Calculated properties

r2SCAN predicts that the (001) surface of Li4Nd3Ge4 (Immm) (ending in half a plane of Nd over 2 Li and, on the other side, ending in half a plane of Nd over NdGe2) has a surface energy averaged over both terminations of 1.13 J/m^2 and an azimuthally averaged mean surface stress (tensile > 0) of 0.5 N/m.

r2SCAN gives the (001) facet of CuCrHfS4 (Imma, No. 74) (top layer Cu, then Cr2S4 and, on the other side, top layer Hf2S4, then Cu) a surface energy averaged over both terminations of 0.67 J/m^2, an energy of occupied surface states above the valence band maximum of 0.21 eV and an azimuthally averaged mean surface stress (tensile > 0) of 0.2 N/m.

r²SCAN+rVV10 gives the (100) facet of SeS2 (P1, No. 1) (top layer S, then S and S and, on the other side, top layer S, then 2 Se) a surface energy averaged over both terminations of 0.11 J/m^2 and an azimuthally averaged mean surface stress (tensile > 0) of 0.1 N/m.

r²SCAN+rVV10 gives the (110) facet of La8SnBi5 (I-4, No. 82) (top layer Bi, then La and, on the other side, top layer La, then Bi) a surface energy averaged over both terminations of 0.95 J/m^2 and an azimuthally averaged mean surface stress (tensile > 0) of 0.4 N/m.

r2SCAN predicts that the (331) surface of Cu6MgO8 (Fm-3m) (ending in 2 O over Cu3MgO2 and, on the other side, ending in O over 3 Cu) has a surface energy averaged over both terminations of 1.01 J/m^2 and an azimuthally averaged mean surface stress (tensile > 0) of 1.0 N/m.

r²SCAN+rVV10 predicts that the (001) facet of La2CuScTe5 (Cmc21, No. 36) (top layer a half-occupied layer of La, then Te and La and, on the other side, top layer a half-occupied layer of La, then Te) has a surface energy averaged over both terminations of 0.70 J/m^2 and an azimuthally averaged mean surface stress (tensile > 0) of 0.3 N/m.

r2SCAN gives the (10-10) facet of Ti3O (P312, No. 149) (top layer Ti6O, then Ti6O2 and, on the other side, top layer Ti6O3, then Ti6O2) a surface energy averaged over both terminations of 2.38 J/m^2 and an azimuthally averaged mean surface stress (tensile > 0) of 1.8 N/m.

r²SCAN+rVV10 predicts that the (110) surface of ZnAl2Te4 (I-4) (ending in half a plane of AlTe2 over Te) has a surface energy averaged over both terminations of 0.61 J/m^2, an energy of occupied surface states above the valence band maximum of 0.59 eV and an azimuthally averaged mean surface stress (tensile > 0) of 0.1 N/m.